| compound | space group | system | functional | remark | result |
|---|---|---|---|---|---|
| cubic Sc2O3 | Ia-3 | Al on Sc's site next to N on O's site, charge +4, C1 symmetry, local vibrational mode: the 4th highest of 6 found about its light atoms, mainly a stretch of O-Al | r2SCAN meta-GGA | its lab check passed, but had no case like this | isotope shift of the harmonic wavenumber (¹⁸O in place of ¹⁶O at an O 1.74 Å from the defect's Al) -26.8 cm-1 |
| zinc telluride (ZnTe) | F-43m | complex of a hydrogen interstitial and a phosphorus atom occupying a tellurium lattice site (Hᵢ–P_Te), charge 0, C3v symmetry, local vibrational mode: the highest of 7 found about its light atoms, mainly a stretch of P-H | r2SCAN meta-GGA | the defect has a further local mode, which wasn't calculated | isotope shift of the harmonic wavenumber (D in place of the defect's H) -629.6 cm-1; harmonic H/D wavenumber ratio (D in place of the defect's H) 1.393 |
| 4H-silicon carbide | P6₃mc | sulfur atom occupying a silicon lattice site (SSi), 4H polytype, charge +2, C3v symmetry, local vibrational mode: the 3rd highest of 3, mostly of atoms other than the defect's S, in a phonon gap | r2SCAN meta-GGA | its lab check passed, but had no case like this | isotope shift of the harmonic wavenumber (³⁴S in place of ³²S at the defect's S) -1.5 cm-1; isotope shift of the harmonic wavenumber (¹³C in place of ¹²C at a C 1.80 Å from the defect's S) -17.3 cm-1 |
| zirconium silicate (ZrSiO₄) | I4₁/amd | complex of a hydrogen interstitial and an aluminum atom occupying a silicon lattice site (Hᵢ–Al_Si), charge 0, C1 symmetry, local vibrational mode: the 2nd highest of 4, a bend or wag of H across its bond to O | r2SCAN meta-GGA | may lie within the host's longitudinal optical band | isotope shift of the harmonic wavenumber (¹⁸O in place of ¹⁶O at an O 0.98 Å from the defect's H) -2.5 cm-1 |
| hexagonal lanthana | P-3m1 | complex of a germanium atom occupying a lanthanum lattice site and an aluminum atom occupying a lanthanum lattice site (GeLa–AlLa), charge -1, C1 but nearly Cs symmetry, local vibrational mode: the 2nd highest of 4, mainly a stretch of O-Al | r2SCAN meta-GGA | its lab check passed, but had no case like this | isotope shift of the harmonic wavenumber (¹⁸O in place of ¹⁶O at an O 1.79 Å from the defect's Al) -17.9 cm-1 |
| wurtzite zinc oxide | - | complex of a zinc vacancy and a nitrogen atom occupying an oxygen lattice site (VZn–NO), charge +1, C1 symmetry, local vibrational mode: the highest of 3, mainly a stretch of O-N | r2SCAN meta-GGA | its lab check passed, but had no case like this; the defect's name may not fit its relaxed structure | isotope shift of the harmonic wavenumber (¹⁵N in place of ¹⁴N at the defect's N) -25.8 cm-1; isotope shift of the harmonic wavenumber (¹⁸O in place of ¹⁶O at an O 1.24 Å from the defect's N) -39.8 cm-1 |
| 2H-MoS2 | P63/mmc | O on S's site next to Ti on Mo's site, 2H polytype, at the measured lattice, charge 0, Cs symmetry, local vibrational mode: the highest of 4 | r2SCAN meta-GGA | - | isotope shift of the harmonic wavenumber (¹⁸O in place of ¹⁶O at the defect's O) -26.3 cm-1 |
| wurtzite gallium nitride | - | oxygen interstitial (Oᵢ), charge -2, C3v symmetry, local vibrational mode: the 2nd highest of 3 found about its light atoms, in a phonon gap | r2SCAN meta-GGA | its lab check passed, but had no case like this | isotope shift of the harmonic wavenumber (¹⁸O in place of ¹⁶O at the defect's O) -11.3 cm-1 |
| zinc blende gallium phosphide | F-43m | complex of a tellurium atom occupying a phosphorus lattice site and a silicon atom occupying a gallium lattice site (TeP–SiGa), charge 0, C3v symmetry, local vibrational mode: the 2nd highest of 3, mostly of atoms other than the defect's Si, 2-fold degenerate, in a phonon gap | r2SCAN meta-GGA | its lab check passed, but had no case like this | isotope shift of the harmonic wavenumber (³⁰Si in place of ²⁸Si at the defect's Si) -0.5 cm-1 |
| m-zirconium dioxide | - | complex of a silicon atom occupying a zirconium lattice site and an aluminum atom occupying a zirconium lattice site (SiZr–AlZr), charge -1, C1 symmetry, local vibrational mode: the 3rd highest of 3 | r2SCAN meta-GGA | its lab check passed, but had no case like this; may lie within the host's longitudinal optical band | isotope shift of the harmonic wavenumber (³⁰Si in place of ²⁸Si at the defect's Si) -5.6 cm-1 |
| wurtzite BeO | P63mc | interstitial H next to interstitial H, charge 0, C3v symmetry, local vibrational mode: the 2nd highest of 3, mainly a rattling of the whole H2 molecule, 2-fold degenerate | r2SCAN meta-GGA | - | isotope shift of the harmonic wavenumber (D in place of H at both of the defect's H) -388.5 cm-1; harmonic H/D wavenumber ratio (D in place of H at both of the defect's H) 1.351 |
| cubic boron arsenide | F-43m | complex of a hydrogen interstitial and a carbon atom occupying an arsenic lattice site (Hᵢ–C_As), charge 0, C3v symmetry, local vibrational mode: the 8th highest of 9, 2-fold degenerate, in a phonon gap | r2SCAN meta-GGA | its lab check passed, but had no case like this | isotope shift of the harmonic wavenumber (D in place of the defect's H) -11.7 cm-1; harmonic H/D wavenumber ratio (D in place of the defect's H) 1.028; isotope shift of the harmonic wavenumber (¹³C in place of ¹²C at the defect's C) -5.8 cm-1 |
| magnesium oxide (MgO) | Fm-3m | complex of a boron atom occupying a magnesium lattice site and an aluminum atom occupying a magnesium lattice site (BMg–AlMg), charge +2, Cs symmetry, local vibrational mode: the 4th highest of 4 | r2SCAN meta-GGA | its lab check passed, but had no case like this | isotope shift of the harmonic wavenumber (¹⁰B in place of ¹¹B at the defect's B) 20.6 cm-1 |
| quartz-type germania | - | boron atom occupying a germanium lattice site (BGe), charge -1, C2 symmetry, local vibrational mode: the 2nd highest of 4, in a phonon gap | r2SCAN meta-GGA | its lab check passed, but had no case like this | isotope shift of the harmonic wavenumber (¹⁰B in place of ¹¹B at the defect's B) 14.2 cm-1 |
| α-Al2O3 | R-3c | C on Al's site next to Cl on O's site, charge +1, C1 symmetry, local vibrational mode: the highest of 3, mainly a stretch of O-C | r2SCAN meta-GGA | its lab check passed, but had no case like this | isotope shift of the harmonic wavenumber (¹³C in place of ¹²C at the defect's C) -30.5 cm-1; isotope shift of the harmonic wavenumber (¹⁸O in place of ¹⁶O at an O 1.36 Å from the defect's C) -15.5 cm-1 |